Within DFT-LDA, a two-dimensional (2D) nanosheet of GeSb2SeTe3 (remark: doubtful) is found to have an EA of 4.9 eV.
the CaF2-type Al2Pt (1 1 1) surface (13.6-Å-thick slab) was studied in GGA-PBEsol, where its workfunction equals 4.2 eV.